{"compound": "combined attack of HF and H₃O⁺ in water that cleaves the Ti–N bond of the oxidized titanium nitride surface model TiF₃-NH₂", "system": "3 further explicit waters, etchant at 1 mol/L, its parts already together, a path on which the metal first binds the new group", "method": "r²SCAN-D4/SMD//B3LYP-D4", "remark": "this method missed its lab check; includes the metal's uptake of water; the metal may hold too few waters", "Gibbs energy change ΔG for forming the prereaction complex from the separated reactants at 25 °C [kJ mol⁻¹]": -96.5, "ΔG at 25 °C from the separated reactants to the first transition state (Ti–F bond formation with hydrogen transfer) [kJ mol⁻¹]": -65.1, "free energy at 25 °C of the intermediate with the bond unbroken and a new non-aqua ligand on the metal centre, relative to the isolated reactants [kJ mol⁻¹]": -125.6, "G_rel of transition state 2 (H transfer and Ti–N bond rupture, 25 °C, zero at the isolated reactants) [kJ mol⁻¹]": -66.3, "Gibbs free energy of the product complex relative to the separated reactants at 25 °C [kJ mol⁻¹]": -172.7}
{"compound": "the aqueous cleavage of the Ge-Si bond of Ge(SiH3)(OH)2-SiH3 (a cluster model of SiGe) by HO2⁻ (keeping its O-O bond)", "system": "3 further explicit waters, etchant at 1 mol/L, associative path", "method": "ωB97M-V/SMD//B3LYP-D4", "remark": "this method missed its lab check", "Gibbs energy change ΔG for forming the prereaction complex from the separated reactants at 25 °C [kJ mol⁻¹]": 9.3, "Gibbs free energy of the intermediate (adduct) relative to the separated reactants at 25 °C [kJ mol⁻¹]": 10.5, "G_rel of transition state 2 (H transfer and Ge–Si bond rupture, 25 °C, zero at the isolated reactants) [kJ mol⁻¹]": 88.5, "Gibbs free energy of the product complex relative to the separated reactants at 25 °C [kJ mol⁻¹]": -14.9}
{"compound": "Si–O bond cleavage in Si(OSiH₃)₂F-OSiH₃ (a cluster model of SiO₂) by OH⁻ in aqueous solution", "system": "3 further explicit waters, etchant at 1 mol/L, associative path", "method": "ωB97M-V/C-PCM//B3LYP-D4", "remark": "this method missed its lab check", "Gibbs energy change ΔG for forming the prereaction complex from the separated reactants at 25 °C [kJ mol⁻¹]": 33.8, "Gibbs free energy of the intermediate (adduct) relative to the separated reactants at 25 °C [kJ mol⁻¹]": -30.4, "relative free energy of TS2 at 25 °C (Si-O cleavage, separated reactants taken as zero) [kJ mol⁻¹]": 16.3, "Gibbs free energy of the product complex relative to the separated reactants at 25 °C [kJ mol⁻¹]": -19.9}
{"compound": "aqueous cleavage of the Ge-H bond of GeH(GeH3)2-H (a cluster model of germanium) by water (helped by ethylenediamine)", "system": "3 further explicit waters, etchant at 1 mol/L, associative path", "method": "LC-ωPBE-D3(BJ)/SMD//B3LYP-D4", "remark": "this method missed its lab check", "Gibbs energy change ΔG for forming the prereaction complex from the separated reactants at 25 °C [kJ mol⁻¹]": 19.4, "G(TS1) − G(separated reactants) for Ge–O formation at 25 °C [kJ mol⁻¹]": 135.9, "ΔG of the first intermediate (adduct) vs. separated reactants at 25 °C [kJ mol⁻¹]": 136.4, "ΔG(separated reactants → Int2) at 25 °C, with the bond cleaved and a new substituent on the central atom [kJ mol⁻¹]": 138.0, "Gibbs free energy of the product complex relative to the separated reactants at 25 °C [kJ mol⁻¹]": 25.8}
{"compound": "aqueous oxidation of the Si-Si bond of SiH3-SiH3 (a cluster model of silicon) by HO2⁻", "system": "3 further explicit waters, etchant at 1 mol/L, multistep oxidation", "method": "LC-ωPBE-D3(BJ)/SMD//B3LYP-D4", "remark": "this method missed its lab check", "Gibbs energy change ΔG for forming the prereaction complex from the separated reactants at 25 °C [kJ mol⁻¹]": 30.4, "G(TS1) − G(separated reactants) for Si–O formation at 25 °C [kJ mol⁻¹]": 36.7, "relative Gibbs energy of the intermediate (bond unbroken, 25 °C, separated reactants = 0) [kJ mol⁻¹]": 26.1, "relative Gibbs energy of TS2 at 25 °C (forming Si–O, breaking Si–Si and O–O, separated reactants = 0) [kJ mol⁻¹]": 73.3, "Gibbs free energy of the product complex relative to the separated reactants at 25 °C [kJ mol⁻¹]": -495.4}
{"compound": "acid hydrolysis of the Ge–O bond in the GeO₂ cluster model GeCl₃-OGeH₃ by aqueous H₃O⁺", "system": "3 further explicit waters, etchant at 1 mol/L, associative path", "method": "PBE0-D3(BJ)/SMD//B3LYP-D4", "remark": "this method missed its lab check", "Gibbs energy change ΔG for forming the prereaction complex from the separated reactants at 25 °C [kJ mol⁻¹]": 35.2, "G(TS1) − G(separated reactants) for Ge–O formation at 25 °C [kJ mol⁻¹]": 62.7, "ΔG of the first intermediate (adduct) vs. separated reactants at 25 °C [kJ mol⁻¹]": 62.5, "free energy of intermediate 2 (an adduct) with respect to the isolated reactants at 25 °C [kJ mol⁻¹]": 68.8, "Gibbs energy of the third reaction intermediate (adduct) minus the summed Gibbs energies of the individual reactants at 25 °C [kJ mol⁻¹]": 52.4, "fourth transition-state free energy with respect to infinitely separated reactants (germanium–oxygen bond cleavage, 25 °C) [kJ mol⁻¹]": 65.7}
{"compound": "aqueous cleavage of the Ge-Si bond of Ge(OSiH3)3-SiH3 (a cluster model of SiGe under its native oxide) by HF", "system": "3 further explicit waters, etchant at 1 mol/L, direct path with no adduct", "method": "PBE0-D3(BJ)/SMD//B3LYP-D4", "remark": "this method missed its lab check", "Gibbs energy change ΔG for forming the prereaction complex from the separated reactants at 25 °C [kJ mol⁻¹]": 27.0, "transition-state free energy at 25 °C for germanium–fluorine bond formation, germanium–silicon bond cleavage and 4 hydrogen transfers, referenced to infinitely separated reactants [kJ mol⁻¹]": 192.0, "Gibbs free energy of the product complex relative to the separated reactants at 25 °C [kJ mol⁻¹]": 23.7}
{"compound": "aqueous cleavage of the B-N bond of B(NH2)(OH)-NHB(NH2)2 (a cluster model of boron nitride) by F⁻", "system": "3 further explicit waters, etchant at 1 mol/L, associative path", "method": "DLPNO-CCSD(T)/CBS//B3LYP-D4 plus ωB97M-V/SMD solvation", "remark": "this method missed its lab check", "Gibbs energy change ΔG for forming the prereaction complex from the separated reactants at 25 °C [kJ mol⁻¹]": 35.6, "G(TS1) − G(separated reactants) for B–F formation at 25 °C [kJ mol⁻¹]": 85.5, "ΔG of the first intermediate (adduct) vs. separated reactants at 25 °C [kJ mol⁻¹]": 71.8, "Gibbs energy ΔG of transition state 2 (transfer of hydrogen) relative to the infinitely separated reactants at 25 °C [kJ mol⁻¹]": 94.3, "free energy of intermediate 2 (an adduct) with respect to the isolated reactants at 25 °C [kJ mol⁻¹]": 89.9, "ΔG‡ for B-N bond cleavage via TS3 measured from the separated reactants at 25 °C [kJ mol⁻¹]": 100.6}